Simulation summary

We ran vdW-DF-cx on RbK2TlCl4 in P2/m and found that its formation energy from the elements is -1.99 eV/atom.
Experimentally, Al2Si2O7 (metakaolinite) has a formation enthalpy of -3341 kJ/mol (298 K). When Al2Si2O7 in C2/m is calculated with PBEsol+D3(BJ) (remark: doubtful: it includes the strain energy of another functional's geometry), the formation energy from the elements is -2.96 eV/atom.
When Mg3HgZn4Te8 in P3m1 is calculated with PET-MAD-S 1.6 (machine-learned potential), the formation energy from the elements is -0.71 eV/atom.
When AuInSn2 in P4mm is calculated with LDA, the formation energy from the elements is -0.06 eV/atom.
We ran SOGGA11 on Pd6In3Mg2Ga in Cmmm and found that its formation energy from the elements is -0.60 eV/atom.
We ran LDA on CdZn2Te3 in Cc (remark: doubtful: it includes the strain energy of another functional's geometry) and found that its formation energy from the elements is -0.36 eV/atom.
We ran HSE06 on Mg4Al3GaAs4O4 in P1 and found that its formation energy from the elements is -1.50 eV/atom.
We ran r2SCAN on Hg2CdSeTe2 in Cm and found that its formation energy from the elements is -0.34 eV/atom.
When Cs3AgMoWO8 in P3m1 is calculated with rSCAN (remark: doubtful: it includes the strain energy of another functional's geometry), the formation energy from the elements is -2.08 eV/atom.
When In7P2AsSb4 in R3m is calculated with r2SCAN, the formation energy from the elements is -0.25 eV/atom.
We ran HSE06 on Ta4RhAu3 in I4/mmm and found that its formation energy from the elements is -0.17 eV/atom.
When TiPtSSe3 in Pm is calculated with HSE06+D3(BJ), the formation energy from the elements is -0.88 eV/atom.
We ran r2SCAN on TaSb4 in C2/c and found that its formation energy from the elements is 0.11 eV/atom.
When Ti3Nb2Zn in Cmmm is calculated with MACE-MPA-0 (machine-learned potential) (remark: doubtful: it relaxed to a cell whose proportions differ from the given one's by over 8%), the formation energy from the elements is -0.06 eV/atom.
When NaNbOCl4 in C2 is calculated with BEEF-vdW, the formation energy from the elements is -1.84 eV/atom.
When ZrAuAl in F-43m is calculated with r2SCAN, the formation energy from the elements is -0.67 eV/atom.